Calculated properties

[PBEsol] cubic niobium metal (Nb) (Fd-3m): DOS within ~0.2 eV of EF = 0.987 states/eV per atom, G_VRH = 49.87 GPa, Hill-averaged Young's modulus = 137.1 GPa, energy relative to bcc = 172.1 meV atom⁻¹, Poisson's ratio (Hill) = 0.375, polycrystalline longitudinal sound velocity = 5.426 km s⁻¹ [experiment: Nb (Im-3m): Poisson's ratio 0.38, longitudinal speed of sound 4.92 km/s (polycrystal, 293 K); Nb (bcc, Im-3m): shear modulus 37.5 GPa (polycrystal, 298 K), Young's modulus 103 GPa (298 K)]
[HSE12s] Ti2CuSn (P4/mmm): DOS within ~0.2 eV of EF = 0.677 states/eV per atom, average electron speed at the Fermi level = 3.454 10⁵ m/s, G_VRH = 53.85 GPa, Hill-averaged Young's modulus = 140.3 GPa, second-order elastic constant C11 = 157.3 GPa, second-order elastic constant C12 = 79.33 GPa
[PBEsol] orthorhombic Ga2Sc (Cmcm): DOS within ~0.2 eV of EF = 0.550 states/eV per atom
[r2SCAN] cubic SnCuHf (F-43m): DOS within ~0.2 eV of EF = 0.465 states/eV per atom, average electron speed at the Fermi level = 6.022 10⁵ m/s, orientationally averaged unscreened plasma frequency = 4.809 eV, orientation-averaged ρλ product = 12.91 10⁻¹⁶ Ω m²
[PBEsol] ScAgCuCd (F-43m): DOS within ~0.2 eV of EF = 0.614 states/eV per atom, average electron speed at the Fermi level = 5.135 10⁵ m/s, G_VRH = 32.60 GPa, Hill-averaged Young's modulus = 88.36 GPa, second-order elastic constant C11 = 118.6 GPa, second-order elastic constant C12 = 93.31 GPa
[HSEsol] orthorhombic GaPt2CaSr (Imm2): DOS within ~0.2 eV of EF = 0.280 states/eV per atom
[r2SCAN] orthorhombic Pd3Sr2 (Immm): DOS within ~0.2 eV of EF = 0.331 states/eV per atom, G_VRH = 25.17 GPa, Hill-averaged Young's modulus = 67.14 GPa, Poisson's ratio (Hill) = 0.334, polycrystalline longitudinal sound velocity = 3.787 km s⁻¹, S-wave velocity of the polycrystalline material = 1.892 km s⁻¹
[r2SCAN] tetragonal Ni2Zr3Hf (P4mm): DOS within ~0.2 eV of EF = 0.822 states/eV per atom